Simulation summary

Crystal & System & Theory & Remark & Result \\
\hline
the reaction SiH2F2* → SiH2F* + F* on Ru(0001) & - & RPBE//rev-vdW-DF2 & the path may rise further; it probably has a faster way to split; only an estimate, as no saddle converged; a reactant or product has no intact minimum & energy of the transition state relative to the gas-phase reactant 0.22 eV \\
Co(CH$_{2}$CHCH$_{2}$)(CO)$_{3}$* → Co(CH$_{2}$CHCH$_{2}$)(CO)$_{2}$* + CO* on Si-terminated CoSi$_{2}$(111) & - & r2SCAN+rVV10//rev-vdW-DF2 & the same calculation in rev-vdW-DF2 missed its lab check & energy of the transition state relative to the gas-phase reactant -0.52 eV \\
reaction Rh(acac)(cod)* → Rh(acac)* + cod* on Rh(211) precovered with 11.2 H per nm² & 1.78 nm² cell, acac: acetylacetonate, cod: 1,5-cyclooctadiene & RPBE//rev-vdW-DF2 & a lower path may have been missed; only an estimate, as no saddle converged & energy of the transition state relative to the gas-phase reactant 1.89 eV \\
the reaction HCOOH* → COOH* + H* on Mo(110) precovered with 7.1 F per nm² & 1.12 nm² cell & rev-vdW-DF2 & this method missed its lab check on clean surfaces' barriers; the barrier may be too high, as the path starts above the reactants' lowest state; the layer rearranges into a higher form than its reference, and a lower one may exist; any barrier to entering the layer is left out & energy of the transition state relative to the gas-phase reactant -0.84 eV \\
surface decomposition of SiCl$_{3}$F* to SiCl$_{3}$* + F* on the Si termination of TiSi$_{2}$(111) in the C54 phase & - & RPBE//rev-vdW-DF2 & DFT didn't follow the whole path & energy of the transition state relative to the gas-phase reactant 1.20 eV \\
breakdown of surface-bound Al(C$_{2}$H$_{5}$)$_{3}$ to adsorbed Al(C$_{2}$H$_{5}$)$_{2}$ and C$_{2}$H$_{5}$ fragments on Al-terminated θ-CuAl$_{2}$(001) precovered with 21.9 × 10¹⁴ Cu atoms/cm² & periodic surface cell of 1.46 square nanometres & RPBE//rev-vdW-DF2 & the layer has a lower arrangement that the search missed; the surface itself rearranges; counts from the reactant's rearranged layer; the layer is metastable & energy of the transition state relative to the gas-phase reactant 0.06 eV; energy of the transition state less that on the clean surface, both relative to the gas -0.19 eV \\
elementary step *CH$_{3}$NH$_{2}$ → *CH$_{3}$NH + *H over Sc/Si-terminated ScSi(010) (lattice parameters ordered c < a < b) & - & RPBE//rev-vdW-DF2 & - & energy of the transition state relative to the gas-phase reactant 0.53 eV \\
the reaction SiCl2F2* → SiCl2F* + F* on Ru/Si-terminated CsCl-type RuSi(110) & - & RPBE//rev-vdW-DF2 & DFT didn't follow the whole path & energy of the transition state relative to the gas-phase reactant 1.48 eV \\
elementary step SiCl$_{3}$N(C(CH$_{3}$)(NCH$_{3}$))(CH$_{3}$)* → SiCl$_{3}$* + Me-amd* over Si-terminated IrSi(011) in the b < a < c setting & Me-amd: N,N'-dimethylacetamidinate & r2SCAN+rVV10//rev-vdW-DF2 & the same calculation in rev-vdW-DF2 missed its lab check; only an estimate, as no saddle converged & energy of the transition state relative to the gas-phase reactant -0.92 eV \\
reaction Ir(EtCp)(cod)* → Ir(cyclo[C(CHCH3)CHCHCHCH])(cod)* + H* on Ir(111) precovered with 0.6 (EtCp) per nm² & 1.61 nm² cell, cod: 1,5-cyclooctadiene & optB88-vdW//rev-vdW-DF2 & the same calculation in rev-vdW-DF2 missed its lab check on clean surfaces' barriers; any barrier to entering the layer is left out & energy of the transition state relative to the gas-phase reactant -0.53 eV \\
reaction Ti(N(CH3)2)4* → Ti(N(CH3)2)3* + N(CH3)2* on Al-terminated γ-TiAl(110) & - & RPBE//rev-vdW-DF2 & - & energy of the transition state relative to the gas-phase reactant 0.72 eV \\
O atom transfer from adsorbed WO$_{2}$ to the Si-terminated (112) surface of tetragonal WSi$_{2}$, leaving WO* & - & optB88-vdW//rev-vdW-DF2 & the same calculation in rev-vdW-DF2 missed its lab check & energy of the transition state relative to the gas-phase reactant -4.42 eV \\
SiH$_{2}$Cl$_{2}$(a) → SiHCl$_{2}$(a) + H(a) on NiSi(111)-Ni/Si & - & RPBE//rev-vdW-DF2 & - & energy of the transition state relative to the gas-phase reactant 0.48 eV \\
Zn(C$_{2}$H$_{5}$)Cl* dissociation into ZnCl* and C$_{2}$H$_{5}$* on Ni(111) & - & r2SCAN+rVV10//rev-vdW-DF2 & the same calculation in rev-vdW-DF2 missed its lab check; only an estimate, as no saddle converged; a reactant or product has no intact minimum & energy of the transition state relative to the gas-phase reactant -1.43 eV \\
reaction Si2H6* → 2 SiH3* on Si-terminated ZrSi2(021) (axes c < a < b) & - & optB88-vdW//rev-vdW-DF2 & the same calculation in rev-vdW-DF2 missed its lab check; DFT didn't follow the whole path & energy of the transition state relative to the gas-phase reactant -0.42 eV \\
SiH$_{3}$Cl* dissociation into SiH$_{2}$Cl* and H* on the Si-terminated (112) surface of tetragonal MoSi$_{2}$ with 12.1 preadsorbed O atoms per nm² & periodic surface cell of 1.24 square nanometres & r2SCAN+rVV10//rev-vdW-DF2 & the same calculation in rev-vdW-DF2 missed its lab check on clean surfaces' barriers; the layer has a lower arrangement that the search missed; the surface itself rearranges; may include a further rebuilding of the surface & energy of the transition state relative to the gas-phase reactant 0.97 eV \\